Computed values

Q: What does transition-state theory on optB88-vdW//r²SCAN+rVV10 give for Mo(CO)6 adsorbed on a-HfO2 with 6.7 F/nm² (1.19 nm² cell, gas at 10 Pa) (remark: not checked against measurements; includes a rearrangement of the surface; one patch of a glass that a learned potential made; the slab has a lower form)?
A: The log10 θeq of the intact molecule at 250 °C, neglecting reactions is -5.6.

Q: What does transition-state theory on r²SCAN+rVV10 give for Mo(C6H6)2 adsorbed on a full inhibitor layer of butanethiol (bound by BuSH → C4H9S* + ½ H2; 6.1 per nm²), less one molecule per cell, on W(110) (clean surface) (1.48 nm² cell, gas at 10 Pa) (remark: not checked against measurements; a structure isn't fully relaxed; the reference layer relaxed to a lower form; with estimated vibrations)?
A: The log10 θeq of the intact molecule at 250 °C, neglecting reactions is -8.3.

Q: What does transition-state theory on rev-vdW-DF2//r²SCAN+rVV10 give for the reaction Mo(cht)(CO)3 → C10H7MoO3* + H* (by C-H scission, on the surface's metal atoms; Mo(cht)(CO)3 = tricarbonyl(cycloheptatriene)molybdenum) at a full inhibitor layer of aniline (bound by aniline → C6H6N* + ½ H2; 4.5 per nm²) on clean (100) surface of TiN (1.78 nm² cell, gas at 10 Pa) (remark: not checked against measurements; from a constrained structure, not a true saddle; other bonds change too; the final products' energy is unknown; with estimated vibrations)?
A: The log10(net TOF / s⁻¹) at 150 °C, without competing reactions is -54.1, the log10(net TOF / s⁻¹) at 250 °C, without competing reactions is -44.4 and the log10(net TOF / s⁻¹) at 350 °C, without competing reactions is -37.7.

Q: What does rev-vdW-DF2//r²SCAN+rVV10 give for the reaction imidazole → N2C3H3* + H* (by N-H scission) on Ru(0001) (clean surface) (1.01 nm² cell) (remark: r2SCAN+rVV10 missed its lab check on barriers)?
A: The Ea from the adsorbed state is 0.73 eV and the transition-state level, with the zero of energy at the separated reactants is -0.97 eV.

Q: What does transition-state theory on r²SCAN+rVV10 give for the reaction O-[C10H23Si]* + HfCp(NMe2)3 → O-Hf(C5H5)(NMe2)2* + [C10H23Si]NMe2 (HfCp(NMe2)3 = (cyclopentadienyl)tris(dimethylamido)hafnium) at a full inhibitor layer of (dimethylamino)dimethyl(octyl)silane (bound by SiMe2(nOct)(NMe2) + H* → SiC10H23* + C2H7N; 2.8 per nm²) on a-SiO2 (4.1 OH/nm²) (1.45 nm² cell, gas at 10 Pa) (remark: not checked against measurements; a higher saddle may lie on the way; a spectator ligand has slipped on or left its metal; an unconfirmed saddle; one patch of a glass that a learned potential made; the slab has a lower form; with estimated vibrations)?
A: The log10 of the backward rate constant (s⁻¹) at 250 °C is 9.1.